Computed values

reaction Ti(HN(CH3)2)(N(CH3)2)N* → Ti(N(CH3)2)N* + HN(CH3)2* on N/Ti-terminated TiN(100); harmonic transition-state theory on r2SCAN+rVV10//rev-vdW-DF2 (remark: the same calculation in rev-vdW-DF2 missed its lab check on barriers); 200 °C forward rate constant, log10(k/s⁻¹): 1.7; 300 °C forward rate constant, log10(k/s⁻¹): 3.7; 400 °C forward rate constant, log10(k/s⁻¹): 5.0; lg(k_rev/s⁻¹) at 300 °C, site-normalised, unit coverages: 8.0
NH2/H-terminated AlN(10-10) (one NH2 on each surface Al, one H on each surface N), band of the C-H stretch of CH3 bonded to N (the highest in wavenumber of 3 such; one mode per cell) at the reacting site after the step N-H* + Hf(NEtMe)4 → N-Hf(NEtMe)3* + HNEtMe, A_cell = 0.9 nm²; rev-vdW-DF2 (remark: the product may have lower forms); ν̃_harm: 3063 cm^-1
wurtzite Al0.75Sc0.25N doped with 16.7% La on the cation sites, (0001) film, +3% biaxial strain, one Al28Sc12La8N48 SQS, lowest-barrier unconstrained switching path found, 48 f.u.; r2SCAN meta-GGA (remark: not checked against measurements); energy barrier to polarisation reversal, ΔEb: 19.9 meV per formula unit
wurtzite Al0.67Sc0.33N with Mg on 8.33% of the cation sites and O on 8.33% of the anion sites, stress-free, single Al28Sc16Mg4N44O4 special quasirandom structure, lowest-barrier path found without constraints for polarization reversal in 48 formula units; HSE06 on r2SCAN+rVV10 geometries; calculated energy band gap (at the transition state): 3.3 eV
Si3H8(a) → SiH3SiHSiH3(a) + H(a) on Si-terminated t-MoSi2(112) predosed to a coverage of 12.1 O atoms/nm², lateral cell area: 1.24 nm²; r2SCAN+rVV10//rev-vdW-DF2 (remark: not checked against measurements; the surface itself rearranges; the layer has a lower arrangement that the search missed; may include a further rebuilding of the surface); energy of reaction with all species adsorbed separately: -0.60 eV
amorphous SiO2 with 4.1 OH/nm², reaction O-[C3H9Si]* + Mo(NMe2)4 → O-Mo(NMe2)3* + [C3H9Si]NMe2 (Mo(NMe2)4 = tetrakis(dimethylamido)molybdenum) at a full inhibitor layer of (dimethylamino)trimethylsilane (bound by SiMe3(NMe2) + H* → SiC3H9* + C2H7N; 2.8 per nm²), 1.45 nm² surface unit cell, gas-phase pressure of 10 Pa; transition-state theory on HSE06-D3(BJ)//r2SCAN+rVV10 (remark: not checked against measurements; its electronic state is in doubt; one patch of a glass that a learned potential made; the slab has a lower form; with estimated vibrations); lg(r_net / s⁻¹) per site, competing pathways excluded, T = 150 °C: -37.3; lg(r_net / s⁻¹) per site, competing pathways excluded, T = 250 °C: -31.2; lg(r_net / s⁻¹) per site, competing pathways excluded, T = 350 °C: -26.9
dimolybdenum nitride (Mo2N) [I41/amd, no. 141], Cu_Mo; r2SCAN meta-GGA (remark: not checked against measurements; the host's order may not be its lowest; the perfect host can distort, which makes this less sure; may not be converged with the cell's size); heat of solution of copper (references: bulk Cu and bulk Mo): 0.51 eV
RP-structured Sr2TiO4, +1% biaxially strained (001) film, I4/mmm structure, axes as in the high-symmetry RP parent cell, a ≤ b; DFT (PBEsol) (remark: the same calculation in r2SCAN+rVV10 missed its lab check; r2SCAN+rVV10 missed a lab check of how strain shifts anatase's soft mode); soft-mode frequency along the a axis: 84 cm^-1; soft-mode frequency ωs in the b direction: 84 cm^-1; ω_soft (E ∥ c): 212 cm^-1; fractional soft-mode contribution to ε_ion along a: 0.94; ratio of the soft-mode dielectric strength to the ionic permittivity along b: 0.94; ratio of the soft-mode dielectric strength to the ionic permittivity along c: 0.32